{"compound": "monoclinic SrMoON₂", "space_group": "P2₁/c", "method": "r2SCAN", "average net Bader charge per Sr atom [e]": 1.60, "average net Bader charge per Mo atom [e]": 2.38, "average net Bader charge per O atom [e]": -1.28, "average net Bader charge per N atom [e]": -1.35}
{"compound": "tetragonal TaCo₂Al₅", "space_group": "I4/mmm", "method": "r2SCAN", "shear modulus G [GPa]": 117, "E [GPa]": 283, "lateral contraction ratio ν": 0.21, "crystallographic density Dx [g/cc]": 6.68, "B [GPa]": 161, "universal anisotropy factor AU": 0.11}
{"compound": "Y2HgS4", "space_group": "Fd-3m", "method": "r2SCAN+rVV10 shifted to the HSE06 gap", "static refractive index n(0)": 2.51, "electronic dielectric constant": 6.31, "refractive index at 589 nm": 2.64, "direct absorption onset at α = 1 μm⁻¹ [eV]": 1.28, "computed onset–gap separation (E_onset − E_gap) [eV]": 0.04, "direct absorption onset at α = 10 μm⁻¹ [eV]": 3.20}
{"compound": "monoclinic Mg₈Ir₂Ga", "space_group": "C2/m", "method": "r2SCAN", "spectral reflectance R(λ) at 450 nm [%]": 63, "spectral reflectance R(λ) at 550 nm [%]": 65, "spectral reflectance R(λ) at 633 nm [%]": 66, "spectral reflectance R(λ) at 650 nm [%]": 66}
{"compound": "tetragonal VPd₆Zn", "space_group": "P4/mmm", "method": "r2SCAN with spin–orbit coupling", "magnetic anisotropy energy density [MJ/m³]": -0.15, "anisotropy energy E_ani [meV per magnetic atom]": -0.11}
{"compound": "hexagonal Na₅V₃Cl₁₂", "space_group": "P6̄2m", "method": "r2SCAN+U", "electric field gradient Vzz at V [×10²¹ V/m²]": -2.60, "ηQ(V)": 0.85, "size of the V NMR quadrupolar coupling CQ [MHz]": 3.27, "highest NQR transition frequency for V [MHz]": 0.648}
{"compound": "CaU2O7", "space_group": "R-3m", "method": "r2SCAN", "occupation n_6d per U atom": 1.5, "centre of gravity of the occupied U 6d states with respect to the top of the valence band [eV]": -3.47, "occupation n_5f per U atom": 2.4, "centre of gravity of the occupied U 5f states with respect to the top of the valence band [eV]": -1.74, "occupation n_2p per O atom": 4.6, "centre of gravity of the occupied O 2p states with respect to the top of the valence band [eV]": -2.08}
{"compound": "orthorhombic NaSi₂N₃", "space_group": "Cmc2₁", "method": "r2SCAN", "dE_g/dP [meV/GPa]": 47.5, "computed volumetric deformation potential of the energy gap [eV]": -9.47, "computed hydrostatic deformation potential of the lowest direct gap (dE/d ln V) [eV]": -10.2, "B [GPa]": 200}
{"compound": "orthorhombic Pd₃Au₄Bi", "space_group": "Immm", "method": "r2SCAN", "average net Bader charge per Pd atom [e]": -0.05, "average net Bader charge per Au atom [e]": -0.15, "average net Bader charge per Bi atom [e]": 0.77}
{"compound": "tetragonal Ca₂MnNi₄As₃", "space_group": "P4̄m2", "method": "r2SCAN", "magnetic moment [μ_B/atom]": 0.00}
{"compound": "trigonal YCrPoO₆", "space_group": "P3̄1c", "method": "r2SCAN", "minimum chromium–oxygen bond distance d_min [Å]": 1.95, "minimum polonium–oxygen bond distance d_min [Å]": 2.08, "minimum yttrium–oxygen bond distance d_min [Å]": 2.30}
{"compound": "natrochalcite-type RbCu₂H₃Se₂O₁₀", "method": "r2SCAN", "VB1–VB2 splitting in the spin channel of the VBM [eV]": 0.45}